{"compound": "F at an interstitial site of the Σ9(221)[1-10] STGB in RuAl with the CsCl structure", "system": "solute concentration per unit boundary area: 1.25 nm⁻²", "method": "RPBE", "remark": "not checked against measurements", "energy of segregation from the same kind of site in bulk RuAl to the most stable site (negative if bound) [eV]": -2.52}